Calculated properties

With PET-OMat-S (machine-learned potential), we obtain for TiFe2C [Fm-3m] an average volume per atom of 10 Å³ per atom.
With GGA-PBEsol, we obtain for Sr5Si2Se [P4/mmm] a density of electronic states g(E) within roughly 0.4 eV on either side of the Fermi level of 0.657 states/eV per atom.